First-principles data

Formula	Space group	Method	Remark	Energy of mixing from SnF3 and PbF3 in the Fm-3m structure [meV/atom]
Sn3PbF12	P4/mmm	vdW-DF	doubtful: it includes the strain energy of another functional's geometry	-16.02